First-principles data

## reaction Ru(dmbd)(CO)3* → Ru(CH3C(CH)C(CH2)CH3)(CO)3* + H* on Ru(10-15) precovered with 1.2 dmbd per nm², 1.69 nm² cell, dmbd: 2,3-dimethylbutadiene
optB88-vdW//rev-vdW-DF2 results
remark: the same calculation in rev-vdW-DF2 missed its lab check on clean surfaces' barriers; an adsorbed state may be short-lived
activation barrier relative to the adsorbed reactant: 0.81 eV

## elementary step H2* → 2 H* on the Al-terminated (110) surface of Al3Ta bearing 2.9 preadsorbed I per nm², simulation cell of 1.4 nm² in the surface plane
RPBE//rev-vdW-DF2 results
remark: the saddle is mainly another motion than the bond's breaking
activation barrier relative to the adsorbed reactant: 0.82 eV
activation energy of the reverse reaction from the separately adsorbed products: 1.27 eV
transition-state energy referenced to the vapour-phase reactant: 0.85 eV